DFT results

compound; system; theory; remark; result
amorphous SiO2 with 4.1 OH groups/nm²; "surface O atom (bonded to Si, and to C of the adsorbate; 2.1 Å below the adsorbate-free surface's top heavy atom) beside reacted acetone (inserted into a surface Si-O bond), adsorbed at an areal density of 0.69/nm²"; HSE06 ΔSCF on r²SCAN+rVV10 geometries; "its lab check passed, but had no case like this; one small patch, and a learned potential made the glass; the surface is metastable, as it has a lower form; other products may be lower"; "O 1s XPS binding energy referred to the vacuum level of the surface before adsorption and calibrated to a single measured peak 538.10 eV; oxygen 1s core-electron binding energy shift (ΔCEBE) from the same level in the substrate -0.07 eV"
the reaction AlH2(Cp)* → AlH(Cp)* + H* on Al-terminated γ-TiAl(110); -; rev-vdW-DF2; "the saddle has no imaginary mode on a rigid slab; the path may not begin at the reactant's pose"; "stretched Al-H bond length in the TS geometry (bond breaking) 1.97 Å; Q_ads^TS (Bader, net) -1.43 e; zero-point vibrational energy correction to the forward reaction barrier -0.06 eV"